DFT results

At the r²SCAN+D3(BJ)+SOC level, an Al4RhYGe2(11-20) slab (space group R-3m) (10.2 Å thick film) shows a work function of 4.18 eV.
According to PBEsol+SOC, a Ga4Cr2Sc(101) slab (space group I4/mmm) (3.9 Å thick film) has a work function of 4.59 eV.
According to PBEsol, the (10-10) surface of Pd6SiSb2 (space group P-62m) (12.1 Å film) has a work function of 4.66 eV.
According to r2SCAN, a Bi3La(100) slab (space group I4/mmm) (7.1 Å thick film) has a work function of 3.91 eV.
According to HSE06, a Nb5Ta4(10-10) slab (space group P-3m1) (8.0 Å thick film) has a work function of 3.84 eV.
At the vdW-DF3-opt2 level, an Ag4BaSb2(100) slab (space group P4_2/mnm) (4.2 Å thick film) (remark: doubtful) shows a work function of 4.16 eV.
At the HSE06 level, a Cu2GdGe2(100) slab (space group I4/mmm) (8.1 Å thick film) shows a work function of 4.20 eV.
At the r²SCAN+rVV10 level, the (0001) surface of ScFe6Ge4 (space group R-3m) (19.6 Å film) (remark: not the ground state) shows a work function of 5.21 eV.
At the TM level, a MoNbN(100) slab (space group P4/nmm) (10.8 Å thick film) shows a work function of 3.80 eV.
At the LDA level, a (010) slab of Al2Ni2CoTi (thickness t ≈ 12 Å (ordered-cell indices), Ge substitution at the outermost Al sites) shows a work function of 5.00 eV.
According to r2SCAN, the (100) surface of FePtNi2 (space group I-4m2) (3.6 Å film) has a work function of 4.86 eV.
According to HISS, the (11-20) surface of InBiO2 (space group R-3m) (8.4 Å film) has a work function of 3.92 eV.